| Compound | Space group | Method | Result |
|---|---|---|---|
| triclinic AuSeO3 | P-1 | an optimally tuned hybrid (PBE-based, with a spin-orbit correction) | calculated difference between the minimum direct gap and the fundamental gap with the optimally tuned hybrid functional 0.19 eV |
| hexagonal Bi2Si3O9 | P63/m | an optimally tuned hybrid (PBE-based, with a spin-orbit correction) | calculated difference between the minimum direct gap and the fundamental gap with the optimally tuned hybrid functional 0.00 eV |
| monoclinic CuTeSeCl | P21/c | an optimally tuned hybrid (PBE-based, with a spin-orbit correction) | calculated difference between the minimum direct gap and the fundamental gap with the optimally tuned hybrid functional 0.13 eV |
| monoclinic PaSbO5 | C2/c | an optimally tuned hybrid (PBE-based, with a spin-orbit correction) | calculated difference between the minimum direct gap and the fundamental gap with the optimally tuned hybrid functional 0.14 eV |
| antiperovskite Li3OCl | - | an optimally tuned hybrid (PBE-based) | calculated difference between the minimum direct gap and the fundamental gap with the optimally tuned hybrid functional 0.00 eV; tuned short-range Hartree–Fock exchange fraction 33.2 %; spatial spread of the Wannier orbital on which the hybrid functional is tuned 2.44 Å² |
| tetragonal ZrSiO4 | I41/amd | an optimally tuned hybrid (PBE-based, with a spin-orbit correction) | calculated difference between the minimum direct gap and the fundamental gap with the optimally tuned hybrid functional 0.30 eV |
| monoclinic InIBr | C2 | an optimally tuned hybrid (PBE-based, with a spin-orbit correction) | calculated difference between the minimum direct gap and the fundamental gap with the optimally tuned hybrid functional 0.46 eV |
| epsilon-Ag2V4O11 | - | an optimally tuned hybrid (PBE-based, with a spin-orbit correction) | calculated difference between the minimum direct gap and the fundamental gap with the optimally tuned hybrid functional 0.21 eV |
| orthorhombic CuTaS3 | Pnma | an optimally tuned hybrid (PBE-based, with a spin-orbit correction) | calculated difference between the minimum direct gap and the fundamental gap with the optimally tuned hybrid functional 0.02 eV |
| Ti2Sn3O10 | Cmm2 | an optimally tuned hybrid (PBE-based, with a spin-orbit correction) | calculated difference between the minimum direct gap and the fundamental gap with the optimally tuned hybrid functional 0.00 eV |
| monoclinic Ag2Al2TeS3 | C2 | an optimally tuned hybrid (PBE-based, with a spin-orbit correction) | calculated difference between the minimum direct gap and the fundamental gap with the optimally tuned hybrid functional 0.07 eV |
| monoclinic ZrO2 | P21/c | an optimally tuned hybrid (PBE-based, with a spin-orbit correction) | calculated difference between the minimum direct gap and the fundamental gap with the optimally tuned hybrid functional 0.05 eV |
| hexagonal InAlO3 | P63/mmc | an optimally tuned hybrid (PBE-based, with a spin-orbit correction) | calculated difference between the minimum direct gap and the fundamental gap with the optimally tuned hybrid functional 0.33 eV |
| α-Al2O3 | R-3c | an optimally tuned hybrid (PBE-based) | calculated difference between the minimum direct gap and the fundamental gap with the optimally tuned hybrid functional 0.00 eV; tuned short-range Hartree–Fock exchange fraction 35.5 %; spatial spread of the Wannier orbital on which the hybrid functional is tuned 0.83 Å² |
| orthorhombic SrCaHf2O6 | Imm2 | an optimally tuned hybrid (PBE-based, with a spin-orbit correction) | calculated difference between the minimum direct gap and the fundamental gap with the optimally tuned hybrid functional 0.00 eV |
| monoclinic Cu3GeP7 | P21/m | an optimally tuned hybrid (PBE-based, with a spin-orbit correction) | calculated difference between the minimum direct gap and the fundamental gap with the optimally tuned hybrid functional 0.14 eV |
| monoclinic Cd2V2O7 | C2/m | an optimally tuned hybrid (PBE-based, with a spin-orbit correction) | calculated difference between the minimum direct gap and the fundamental gap with the optimally tuned hybrid functional 0.25 eV |
| Mg2GeO4 | Fd-3m | an optimally tuned hybrid (PBE-based, with a spin-orbit correction) | calculated difference between the minimum direct gap and the fundamental gap with the optimally tuned hybrid functional 0.00 eV |
| cubic BaSnO3 | - | an optimally tuned hybrid (PBE-based, with a spin-orbit correction) | calculated difference between the minimum direct gap and the fundamental gap with the optimally tuned hybrid functional 0.38 eV |
| orthorhombic Ag2GeSe2S | Cmc21 | an optimally tuned hybrid (PBE-based, with a spin-orbit correction) | calculated difference between the minimum direct gap and the fundamental gap with the optimally tuned hybrid functional 0.25 eV |
| tetragonal BeCdSi2P4 | I-4 | an optimally tuned hybrid (PBE-based, with a spin-orbit correction) | calculated difference between the minimum direct gap and the fundamental gap with the optimally tuned hybrid functional 0.03 eV |
| hexagonal BaCa2In6O12 | P-6 | an optimally tuned hybrid (PBE-based, with a spin-orbit correction) | calculated difference between the minimum direct gap and the fundamental gap with the optimally tuned hybrid functional 0.01 eV |
| scheelite-type ThGeO4 | - | an optimally tuned hybrid (PBE-based, with a spin-orbit correction) | calculated difference between the minimum direct gap and the fundamental gap with the optimally tuned hybrid functional 0.00 eV |
| double perovskite Sr2CaMoO6 | - | an optimally tuned hybrid (PBE-based, with a spin-orbit correction) | calculated difference between the minimum direct gap and the fundamental gap with the optimally tuned hybrid functional 0.04 eV |
| orthorhombic MgZn3O4 | Pmn21 | an optimally tuned hybrid (PBE-based, with a spin-orbit correction) | calculated difference between the minimum direct gap and the fundamental gap with the optimally tuned hybrid functional 0.00 eV |
| scheelite-type NaReO4 | - | an optimally tuned hybrid (PBE-based, with a spin-orbit correction) | calculated difference between the minimum direct gap and the fundamental gap with the optimally tuned hybrid functional 0.00 eV |
| tetragonal BaSrTi2O6 | I4mm | an optimally tuned hybrid (PBE-based, with a spin-orbit correction) | calculated difference between the minimum direct gap and the fundamental gap with the optimally tuned hybrid functional 0.00 eV |
| monoclinic AgAlP2Se6 | C2 | an optimally tuned hybrid (PBE-based, with a spin-orbit correction) | calculated difference between the minimum direct gap and the fundamental gap with the optimally tuned hybrid functional 0.36 eV |
| rhombohedral Y2(SO4)3 | R-3c | an optimally tuned hybrid (PBE-based, with a spin-orbit correction) | calculated difference between the minimum direct gap and the fundamental gap with the optimally tuned hybrid functional 0.00 eV |
| orthorhombic Ag2GeTeS2 | Imm2 | an optimally tuned hybrid (PBE-based, with a spin-orbit correction) | calculated difference between the minimum direct gap and the fundamental gap with the optimally tuned hybrid functional 0.00 eV |
| orthorhombic CaTiO3 | Pnma | an optimally tuned hybrid (PBE-based) | calculated difference between the minimum direct gap and the fundamental gap with the optimally tuned hybrid functional 0.00 eV; tuned short-range Hartree–Fock exchange fraction 23.3 %; spatial spread of the Wannier orbital on which the hybrid functional is tuned 1.14 Å² |
| trigonal SrCu2GeSe4 | P3121 | an optimally tuned hybrid (PBE-based, with a spin-orbit correction) | calculated difference between the minimum direct gap and the fundamental gap with the optimally tuned hybrid functional 0.01 eV |